- 4H-SiC (P6₃mc), Ti_C, 4H polytype, hexagonal (h) C site, charge +1, 1 unpaired electron, Ti relaxed off the site, like an interstitial beside a vacancy: PBEsol (remark: from a small supercell, whose images affect the defect strongly) Ti–C distance (3rd to 4th nearest C among the neighbors of Ti and of its initial site) 2.42 Å, Ti–C stretching force constant for the 3rd to 4th nearest C among the neighbors of Ti and of its initial site 2.0 eV/Å², interatomic distance between Ti and the 4th through 5th closest of the silicon atoms adjacent to it or to its unrelaxed position 2.45 Å, longitudinal spring constant between titanium and its 4th through 5th nearest silicon atoms among the neighbors of its relaxed and initial positions 7.2 eV/Å², Ti–Si distance (6th nearest Si among the neighbors of Ti and of its original site) 3.14 Å, Ti–Si stretching force constant for the 6th nearest Si among the neighbors of Ti and of its initial site -1.3 eV/Å²